First-principles data

## gaseous MnCp(CO)(CNMe)⁺, sextet, cation of: carbonyl(cyclopentadienyl)(methyl isocyanide)manganese
PBE0-D3(BJ)//ωB97X-D3(BJ) results
remark: a ground state's spin is unsure
E_elec(S = 3/2) − E_elec(S = 5/2): -0.07 eV